an O vacancy near the interface of Al2O3 on cation-terminated In0.5Ga0.5As(001), 0.0 Å into the amorphous Al2O3 from interface 2, the lower cation-terminated (001) face of In0.5Ga0.5As against Al2O3, total charge +1, reaction: H in the O vacancy → the vacancy + H on a nearby anion | DFT-r2SCAN (remark: one path at one site in one model; the products have a lower arrangement; only H's modes are counted; not checked against measurements) | zero-point correction to the forward barrier (with hydrogen) -0.071 eV | zero-point correction to the forward barrier (with deuterium) -0.050 eV | zero-point correction to the reverse barrier (with hydrogen) -0.181 eV | zero-point correction to the reverse barrier (with deuterium) -0.128 eV | zero-point correction to the reaction energy (with hydrogen) 0.110 eV | zero-point correction to the reaction energy (with deuterium) 0.078 eV
a Ge dangling bond (backed by two Si and one Ge) near the interface of SiO2 on relaxed Si0.75Ge0.25(001), 1.4 Å into the Si0.75Ge0.25 from interface 1, total charge 0, reaction: Ge• + H2O → Ge-OH + H | DFT-r2SCAN (remark: one path at one site in one model; the released atom ends up bonded, not free; more than one step, with one saddle converged; the products have a lower arrangement; only H's modes are counted; not checked against measurements) | zero-point correction to the forward barrier (with hydrogen) -0.225 eV | zero-point correction to the forward barrier (with deuterium) -0.159 eV | zero-point correction to the reverse barrier (with hydrogen) -0.092 eV | zero-point correction to the reverse barrier (with deuterium) -0.065 eV | zero-point correction to the reaction energy (with hydrogen) -0.133 eV | zero-point correction to the reaction energy (with deuterium) -0.094 eV
the reaction Mo(C6H6)2* + O* → Mo(cyclo[CCHCHCHCHCH])(C6H6)* + OH* on Mo(321) | rev-vdW-DF2 (remark: the barrier may be far too high, as the path may not begin at the reactant's lowest pose) | zero-point correction to the forward barrier -0.16 eV
Si dangling bond (three C back-bonds) near the nitrided SiO$_2$/4H-SiC(0001) and (000-1) interfaces, 0.7 Å into the 4H-SiC from interface 1, the Si face, (0001), of 4H-SiC against nitrided SiO2, total charge 0, reaction: Si-H → H in one of that atom's back bonds | DFT-r2SCAN (remark: one path at one site in one model; only H's modes are counted; the same calculation in HSE06 missed its lab check) | zero-point correction to the forward barrier (with hydrogen) -0.066 eV | zero-point correction to the forward barrier (with deuterium) -0.047 eV | zero-point correction to the reverse barrier (with hydrogen) -0.088 eV | zero-point correction to the reverse barrier (with deuterium) -0.063 eV | zero-point correction to the reaction energy (with hydrogen) 0.023 eV | zero-point correction to the reaction energy (with deuterium) 0.016 eV
an As dangling bond (backed by two Ga) near the interface of Al2O3 on As-terminated GaAs(001), 0.7 Å into the GaAs from interface 1, the upper As-terminated (001) face of GaAs against Al2O3, total charge 0, reaction: among the atoms of As-H + HF, a step that breaks As-H and F-H and forms As-As and H-H | DFT-r2SCAN (remark: one path at one site in one model; a more direct path may be much lower; the start was held apart, and is no minimum; a doubtful saddle; no saddle lies above both ends; only H's modes are counted; not checked against measurements) | zero-point correction to the forward barrier (with hydrogen) 0.000 eV | zero-point correction to the forward barrier (with deuterium) 0.000 eV | zero-point correction to the reverse barrier (with hydrogen) 0.023 eV | zero-point correction to the reverse barrier (with deuterium) 0.016 eV | zero-point correction to the reaction energy (with hydrogen) -0.023 eV | zero-point correction to the reaction energy (with deuterium) -0.016 eV
a regular Si-Si bond near the interface of SiO2 on relaxed Si0.5Ge0.5(001), 0.7 Å into the Si0.5Ge0.5 from interface 2, total charge +1, reaction: Si-H-Si → Si-Si + H on a nearby anion | DFT-r2SCAN (remark: one path at one site in one model; the products have a lower arrangement; only H's modes are counted; not checked against measurements) | zero-point correction to the forward barrier (with hydrogen) -0.078 eV | zero-point correction to the forward barrier (with deuterium) -0.055 eV | zero-point correction to the reverse barrier (with hydrogen) -0.169 eV | zero-point correction to the reverse barrier (with deuterium) -0.120 eV | zero-point correction to the reaction energy (with hydrogen) 0.092 eV | zero-point correction to the reaction energy (with deuterium) 0.065 eV